Computed values

Formula & Space group & Case & Theory & Formation energy E$_f$ [eV] \\
\hline
Y5S7 & C2/m & neutral S vacancy (site 4 of 4), 36-atom cell, S-rich & DFT (r2SCAN) & 4.91 \\